First-principles data

| Formula | Symmetry | Functional | Average volume per atom [Å³/atom] |
|---|---|---|---|
| Cs2NaRuF6 | Fm-3m | r²SCAN | 16.8 |